Calculated properties

With r²SCAN, we obtain for Sr2Cu3O5 (Immm, orthorhombic) a cell volume per atom of 12.4 Å^3/atom.